Computed values

HSE06 hybrid DFT predicts that cubic PdCu4Sb in #216 ([001]–[110] shear strain: +1.12%) (remark: without LO-TO splitting) has a highest Γ-point phonon frequency of 311 cm^-1.